formula & symmetry & case & method & remark & result \\
\hline
Mg-Ta co-doped h-BN-like GaN (16.7% Mg, 8.33% Ta of cation sites), constrained to be planar & - & no applied stress, one SQS realization with cell contents Ga$_{36}$Mg$_{8}$Ta$_{4}$N$_{48}$ & HSE06 on r²SCAN+rVV10 geometries & this method missed its lab check & calculated bandgap energy (counting any defect levels) 2.3 eV \\
single interstitial Ge atom in a-Si$_{2}$N$_{2}$O & - & charge state 0, averaged over cells & r2SCAN & a learned potential made the glass & QTAIM charge of Ge at the transition state of migration 0.90 e; total magnetic moment at the transition state of migration 0.0 Bohr magnetons; NN distance of Ge (migration transition state, TS) 1.94 angstrom; host strain energy at the saddle point of the hop 4.78 eV \\
the gas-phase dissociative electron attachment e⁻ + Mo(CO)5(thf) → Mo(CO)5⁻ + THF & - & thf: tetrahydrofuran & PBE0-D3(BJ)//ωB97X-D3(BJ) & not checked against measurements & thermodynamic threshold energy at 0 K -0.93 eV \\
amorphous indium gallium zinc oxide with an atomic ratio of In:Ga:Zn = 5:1:6 & - & O atom (bonded to 1 In, 1 Ga and 1 Zn; to 2 In, 1 Ga and 1 Zn without the defect; 3.43 Å from the defect) at two interstitial H from a split H2 (charge 0; as one H on metal and a hydroxyl; the metals nearest to either H are Zn at 1.7 Å, Zn at 1.8 Å, In at 2.7 Å, Zn at 2.7 Å and Zn at 2.7 Å) & HSE06 on r²SCAN geometries & such values missed their lab check; a learned potential made the glass & ¹⁷O quadrupole coupling C_Q (eQV_zz/h) 4.01 MHz \\
CH$_{3}$CH$_{2}$O(ads) on Mo(110) with an initial EtCp coverage of 2.3 per nm² & - & simulation cell of 1.75 nm² in the surface plane & optB88-vdW//rev-vdW-DF2 & the same calculation in rev-vdW-DF2 missed its lab check on clean surfaces & E$_{form}$ (ref. CH$_{4}$(g), H$_{2}$O(g), H$_{2}$(g)) -0.08 eV \\
molybdenum phosphide(10-10) & P-6m2 & isostructural with WC, relaxed (1×1) slab 16.8 Å thick, cleaved at a 1.87 Å layer spacing to give one P face and one Mo face, for the P atom nearest the vacuum on the P face & r2SCAN & r2SCAN probably overstates the clean faces' magnetism & z − z$_{bulk}$ (z along the outward surface normal) 0.05 angstrom; in-plane displacement from the bulk position 0.00 angstrom; q$_{Bader}$ -0.62 e; shortest P-Mo interatomic distance 2.497 angstrom; atomic moment μ$_{at}$ 0.00 Bohr magnetons \\
clean cubic TaN(100) in a distorted geometry & - & O atom (bonded to C, and to Ta of the surface) of intact adsorbed EtCOOH, at a coverage of 0.65/nm² & r²SCAN ΔSCF on r²SCAN+rVV10 geometries & its lab check passed, but had no case like this; the thin slab distorts; the surface is metastable, as it has a lower form; the slab is probably too thin, so it may be 0.4 eV off; at best metastable, as a reacted form is lower & binding energy of the O 1s photoemission line (zero at the Fermi level, calibrated using one measured line) 531.83 eV \\
diamond cubic Si & Fd-3m & Sn on Si's site next to interstitial Cu, charge 0, spin 1/2, about C2v symmetry, nucleus: Si with 4 Si at 2.34 to 2.36 Å, 4.77 Å from the atom with the most spin, mean of 2 alike & HSE06 & probably depends on the cell's size; the isotropic part lacks core polarization & eigenvalue of A(²⁹Si) closest to zero -51.4 MHz; intermediate-magnitude principal value of the ²⁹Si hyperfine tensor -51.5 MHz; ²⁹Si principal hyperfine coupling constant of largest magnitude -55.9 MHz \\
near-interface Si dangling bond backbonded to 2 Si + 1 O, SiO$_{2}$ on Si(001), model 3 & - & 0.7 Å into the Si from interface 2, total charge 0, reaction: Si-H + HF → Si-F + H2 & HSE06 & one path at one site in one model; an end point may not be fully relaxed; not checked against measurements & activation barrier in the forward direction 1.34 eV \\
adsorbate-free 4H-SiC(11-20) surface & - & In atom (in CH3In; bonded to C, and to C and Si of the surface) of reacted InMe3 (split into CH3In (on C and Si), CH3 (on Si) and CH3 (on C)), at a coverage of 0.93/nm² & HSE06 ΔSCF on r²SCAN+rVV10 geometries & its lab check passed, but had no case like this; its calibration, in a metal, may not carry over; other products may be lower & In 3d5/2 BE (vs. E$_{vac}$ of the adsorbate-free surface, one-point calibration to experiment) 449.50 eV \\
monoclinic HfO2 & P21/c & In on Hf's site next to S on O's site, charge 0, spin 1/2, on the O site with 3 Hf at a mean 2.08 Å, about C1 symmetry, nucleus: Hf with 6 O at 2.04 to 2.22 Å and 1 S at 2.84 Å, 2.84 Å from the atom with the most spin & DD-PBE0 on HSE06 geometries & this charge is never the stable one & site spin magnetisation (Voronoi-cell integration) 0.032 electrons \\
Q³ α-cristobalite SiO$_{2}$(101) surface (4.9 SiOH nm⁻²) & - & band of the bend of OH bonded to Si (mixed with the Si-O stretch of OH bonded to Si; motion of the slab's own bonds; one mode per cell) at the reacting site before the step O-H* + HfCp(NMe2)3 → O-Hf(NMe2)3* + CpH, lateral cell size 1.6 nm² & PBEsol & not checked against measurements; rough, from few k-points & in-plane IR intensity per cell (x + y) 110 km/mol \\
glassy ZrF$_{4}$ & - & ligand transfer F* + SiCl2(CH3)2 → Cl* + SiFCl(CH3)2, which hands Cl to a top Zr atom (originally bonded to 6 F), lateral cell area of 1.39 nm² & rev-vdW-DF2//r²SCAN+rVV10 & not checked against measurements; one site of one small amorphous model & binding energy of the reactant on the surface before reaction (negative if bound) -0.42 eV; E$_{rxn}$, isolated reactants to isolated products -0.15 eV; ΔE$_{rxn}$ (separated reactants → adsorbed products, before desorption) -0.63 eV; energy of the desorbed gaseous product relative to its adsorbed state 0.48 eV \\
reaction of neutral HF with Si(OH)$_{3}$-CH$_{2}$F in water that breaks the Si-C bond (cluster model of an as-made or post-plasma low-k film) & - & 3 additional explicit water molecules, 1 M etchant, associative mechanism & ωB97M-V/SMD//B3LYP-D4 & this method missed its lab check & electronic energy of the reactant complex relative to the isolated reactants -36.8 kJ/mol; electronic energy change from the isolated reactants to the first TS (silicon–fluorine bond formation and hydrogen transfer) -3.4 kJ/mol; adduct-intermediate electronic energy measured from the reactants at infinite separation -39.7 kJ/mol; relative electronic energy of transition state 2 (Si-C scission and H transfer, separated reactants as zero) 88.9 kJ/mol; product complex (PC) electronic energy relative to infinitely separated reactants -166.6 kJ/mol \\
amorphous indium gallium zinc oxide with an atomic ratio of In:Ga:Zn = 2:1:3 & - & O atom (of a hydroxyl; neighbours Zn at 2.05 Å (which has 4 O), In at 2.20 Å (6 O), In at 2.50 Å (6 O); H at 0.970 Å; 0.97 Å from the defect) at interstitial H (charge +1; as a hydroxyl; nearest metals Zn at 2.4 Å, In at 2.5 Å, Zn at 2.7 Å, In at 2.7 Å and Ga at 3.0 Å) & LAK ΔSCF on r²SCAN geometries & a learned potential made the glass; includes a lasting rearrangement of the glass; without the cell's charged background, about 0.2 eV higher per unit of positive charge & O 1s core-level binding energy shift relative to the O average in the defect-free film 1.65 eV \\
α-alumina & - & fluorine at the oxygen position adjacent to lanthanum at the aluminum position, charge state -1 & r2SCAN & such values missed their lab check & O 1s E$_{B}$(defective) − E$_{B}$(pristine) in the initial-state picture for an atom 2.4 Å from the defect centre -1.25 eV; O 1s E$_{B}$(defective) − E$_{B}$(pristine) in the initial-state picture for an atom 2.5 Å from the defect centre -0.62 eV; O 1s E$_{B}$(defective) − E$_{B}$(pristine) in the initial-state picture for an atom 2.6 Å from the defect centre -0.72 eV; O 1s E$_{B}$(defective) − E$_{B}$(pristine) in the initial-state picture for an atom 2.8 Å from the defect centre -0.76 eV; O 1s E$_{B}$(defective) − E$_{B}$(pristine) in the initial-state picture for an atom 2.9 Å from the defect centre -0.66 eV; O 1s E$_{B}$(defective) − E$_{B}$(pristine) in the initial-state picture for an atom 3.0 Å from the defect centre -0.37 eV \\
a-GaZnO (Ga:Zn = 1:1) & - & Zn atom (with a share of the trapped electrons; neighbours O at 1.89, 1.93 and 2.18 Å; nearest metal Ga at 2.40 Å; 4.86 Å from the defect) at interstitial H (charge -1; as a hydroxyl; nearest metals Zn at 2.4 Å, Ga at 2.4 Å, Zn at 2.4 Å, Zn at 2.6 Å and Ga at 3.2 Å) & r2SCAN & such values missed their lab check; a learned potential made the glass; metals trap two of the electrons; includes a lasting rearrangement of the glass & ⁶⁷Zn NMR quadrupolar coupling parameter C_Q 27.7 MHz; electric-field-gradient (EFG) asymmetry η 0.35 \\
a-InZnO (In:Zn = 1:5) & - & Zn atom (bonded to 4 O; 3.82 Å from the defect) at an O vacancy (charge 0; the missing O was bonded to 2 In and 2 Zn; nearest metals In at 1.2 Å, Zn at 2.0 Å, In at 2.5 Å, Zn at 2.7 Å and Zn at 3.6 Å) & r2SCAN & not checked against measurements; a learned potential made the glass; with the core hole its sign may differ & Zn 1s BE shift (initial state only) vs. mean Zn BE of the defect-free film 0.02 eV; Zn 1s binding energy shift without final-state effects, relative to the same atom in the absence of the defect 0.17 eV \\
freestanding Hf$_{0.5}$Zr$_{0.5}$O$_{2}$ membrane with (-111) faces and 6 cation layers, derived from the monoclinic P21/c polymorph & - & Hf–Zr plane-alternated film, bare, 1 Ca_Hf and 1 V_O per cell of area 44 Å², dopants in the middle layers & r²SCAN+rVV10 & not checked against measurements & solution energy per Ca from rock-salt (B1) CaO, precipitating monoclinic HfO$_{2}$ 1.583 eV per Ca; absolute change on doping in the vacuum-level difference between the two faces 0.12 eV \\
manganese-doped zinc blende ZnO, 16.7 at.% on the cation sublattice & - & no applied stress, one SQS realization with cell contents Zn$_{40}$Mn$_{8}$O$_{48}$ & r²SCAN+rVV10 & an electronic state is unsure & effective coordination number of zinc 4.0; d$_{mean}$(Zn), bond length 1.968 angstrom; effective coordination number of manganese 4.0; d$_{mean}$(Mn), bond length 2.031 angstrom; effective coordination number of oxygen 4.0; d$_{mean}$(O), bond length 1.977 angstrom \\
pristine Cu(100) & - & ordered monolayer of the carboxylic acid C12H22O2 (R-COOH → RCOO* + ½ H2, R = undec-10-enyl), coverage 3.94 molecules nm⁻², 1 per surface cell & BEEF-vdW on rev-vdW-DF2 geometries & not checked against measurements & ΔE$_{rxn}$ per molecule (vs uncoated surface + gas, negative if favourable) -1.22 eV; work function of the unfunctionalized surface 4.77 eV \\
F out-diffusion at Si-terminated IrSi(011) & - & lattice axes b < a < c, F coverage 5.1 nm⁻² (4 atoms per cell), most weakly bound adatom moved from its most stable site up to 2.15 Å deep to its most stable surface site, other adatoms remaining on the surface & BEEF-vdW + harmonic transition-state theory on rescaled rev-vdW-DF2 geometries and vibrations & not checked against measurements; a host atom moved far off its site; a lower route may have been missed & log₁₀ k (T = 200 °C, k in s⁻¹) -4.6; log₁₀ k (T = 300 °C, k in s⁻¹) -1.6; log₁₀ k (T = 400 °C, k in s⁻¹) 0.5 \\
the product complex of the gas-phase protolysis Ru(CH3)Cp(CO)2 + HCl → Ru(CH3)Cl(CO)2 + CpH & - & singlet & r²SCAN-D4//ωB97X-D3(BJ) & not checked against measurements & H − H(separated reactants) at 298 K 25.8 kJ/mol \\
wurtzite GaN & P63mc & Zn on Ga's site next to interstitial F, charge -1, spin 1/2, about Cs symmetry & r²SCAN on HSE06 geometries & - & N↑ − N↓ summed over all F atoms 0.07 electrons; N↑ − N↓ summed over all Ga atoms -0.02 electrons; N↑ − N↓ summed over all N atoms 0.94 electrons; N↑ − N↓ summed over all Zn atoms 0.00 electrons \\
GeO$_{2}$ film on the Ge(001) substrate & - & O atom (bonded to 2 Ge at 1.74 to 1.76 Å with an angle of 151°; 3.0 Å from the defect's centre; 1.3 Å into the amorphous GeO2 from the interface) at an O vacancy (charge 0; 0.1 Å into the amorphous GeO2 from the interface) in a stack & r²SCAN ΔSCF on HSE06 geometries & atoms' shifts narrowly missed their lab check; one small model of the interface & E$_{B}$(O 1s, with defect) − E$_{B}$(O 1s, same atom without defect) -0.47 eV \\
Si2N2O & Cmc21 & B on Si's site next to C on N's site, charge -1, spin 1/2, about C1 symmetry, nucleus: Si with 1 O at 1.64 Å, 2 N at 1.73 to 1.74 Å and 1 C at 1.81 Å, 1.81 Å from the atom with the most spin & PBEsol on HSE06 geometries & the isotropic part lacks core polarization & ²⁹Si a$_{iso}$ 33.3 MHz; axial spin-dipolar term b of the ²⁹Si A-tensor (A∥ = a$_{iso}$ + 2b) -1.96 MHz \\
hydroxylated β-Ga2O3(010), with 5.8 terminal OH and 5.8 bridging OH per nm² & - & reaction O-GaEt2* + H2O2 → O-GaEt(OEt)* + H2O (oxidant's insertion; following O-H* + GaEt3 → O-GaEt2* + C2H6; the grafted Ga is bonded to one O and one OH of the surface), 1.37 nm² cell & r²SCAN+rVV10 & - & change in zero-point energy on adsorption, before reaction 0.09 eV; zero-point energy correction to the reaction energy from the separated reactants to the separated products 0.02 eV \\
adsorbed Cl atom on the Si-terminated CoSi$_{2}$(111) surface precovered with 5.4 CH$_{3}$/nm² & - & simulation cell of 1.12 nm² in the surface plane & rev-vdW-DF2 & the surface itself rearranges; the layer rearranges into a lower form than its reference & shortest Cl–Si bond length between adsorbate and surface 2.14 angstrom \\
amorphous indium gallium zinc oxide with an atomic ratio of In:Ga:Zn = 3:1:1 & - & O atom (bonded to 3 In and 1 Ga at 2.00 to 2.31 Å), quenched sample no. 6, free of defects & r²SCAN with semicore states & such values missed their lab check; a learned potential made the glass & ¹⁷O quadrupole coupling C_Q (eQV_zz/h) 2.83 MHz \\
Ni$_{2}$Al$_{3}$ film grown by thermal ALD from successive Ni(CH$_{2}$CHCH$_{2}$)$_{2}$, AlI$_{3}$ and H$_{2}$ exposures, in that order, on Al-terminated Ni$_{2}$Al$_{3}$(10-11) & - & doses: 10 Pa for 2 s then 100 Pa for 10 s then 100 Pa for 10 s, with 5 s purges & a mean-field microkinetic model on RPBE//rev-vdW-DF2 (worse than guessing on published processes) & this model missed its lab check; growth from the precursor alone may be false; the precursor already loosens a ligand as it lands; the model has no sink for the precursor's carbon, so any that stays limits growth; saturation is unsure, as dense layers rebuild the surface; no growth of Ni2Al3, with solid C favoured; that may be false, as this functional puts deposition too far uphill; not yet steady & net growth per cycle (GPC) of Al at 400 °C 0.055 atoms/nm²; net growth per cycle (GPC) of Ni at 400 °C 0.061 atoms/nm² \\
reaction Ru(Me-amd)2(CO)2* + O* → Ru(Me-amd)2(CO)* + CO2* on Ru(0001) & - & Me-amd: N,N'-dimethylacetamidinate & RPBE//rev-vdW-DF2 & the saddle is only one stage's, and another may be higher; a lower path, on which other bonds change too, may exist; the barrier may be far too high, as the path may not begin at the reactant's lowest pose; DFT didn't follow the whole path & activation energy E$_{a}$ (reference: reactants adsorbed separately) 1.98 eV \\
ligand-exchange pathway from NbI$_{5}$ + Al(CH$_{3}$)$_{2}$Cl to NbClI$_{4}$ + Al(CH$_{3}$)$_{2}$I in the gas phase & - & - & ωB97X-D3(BJ) & - & new Nb–Cl bond length in the first product 2.30 angstrom; Mayer bond order of the new Nb-Cl bond in the first product 1.17; Hirshfeld partial charge on the Nb atom of the first product 0.51 e; length of the newly formed Al–I bond in the second product 2.47 angstrom; Mayer's bond order for the new aluminum-iodine bond in the second-listed product 1.13; q$_{Hirshfeld}$(Al) in product 2 0.53 e \\